Computed values

C15 Ir₂Sc (Fd3̄m, cubic), neutral Sc vacancy, 24-atom cell, Ir-rich growth conditions; PET-OMat-S (machine-learned potential); E_form: 1.45 eV
La5Sb3 (P63/mcm), Sr substituting for La (8-fold site), 1 in 20; r2SCAN meta-GGA; a: 9.576 Å; cell parameter along the c axis: 6.715 Å; mean distance between the dopant and its 8 nearest neighbours: 3.429 Å; atomic volume change ΔΩ/Ω0: 0.403 %
ordered ZnS₀.₅Te₀.₅ (R3m, rhombohedral), neutral S interstitial, relative to the pure elements, supercell of 28 atoms; DFT (PBE); E_form: 1.03 eV
Mg2CdZn3O6 (P31m), (10-10) surface, 5.0 Å film; DFT (PBEsol); mean nearest-neighbour distance: 1.920 Å; film thickness measured between the outermost atomic centers: 3.655 Å; shortest nearest-neighbor distance: 1.861 Å